Calculated properties

Formula & Space group & Functional & Variation of reflectance R with polarisation at 555 nm [points] \\
\hline
Cu$_2$MgS$_3$ & Cc & r²SCAN & 26 \\
MgTaN$_2$ & R$\bar{3}$m & r²SCAN & 1 \\
Li2Ca6Sc4O11 & P-3m1 & r²SCAN & 1 \\